Simulation summary

r²SCAN+rVV10 run on atomic S adsorbed on fluorinated monoclinic HfO2(-111), with 18.3 F per nm², 0.76 adsorbates per nm² (remark: the surface is metastable, as it has a lower form; a bond of the surface opens) finished: length of the shortest adsorbate-to-surface S-Hf bond = 2.59 angstrom, length of the shortest adsorbate-to-surface S-O bond = 1.72 angstrom